r2SCAN+rVV10//rev-vdW-DF2 run on N2 on the DMBD-covered Ru(0001) surface (1.3 DMBD nm⁻²), 1.59 nm² cell, dmbd: 2,3-dimethylbutadiene (remark: the same calculation in rev-vdW-DF2 missed its lab check on clean surfaces; the clean surface's cell may differ in width) finished: adsorption energy difference from the bare surface (positive if weaker) = -0.05 eV
RPBE//rev-vdW-DF2 run on Rh(acac)3 adsorbed on B-precovered Rh(211) (11.2 B/nm²), 1.78 nm² cell, acac: acetylacetonate (remark: the same calculation in rev-vdW-DF2 missed its lab check on clean surfaces; the surface itself rearranges; the clean surface was searched harder than the layer) finished: adsorption energy difference from the bare surface (positive if weaker) = 0.67 eV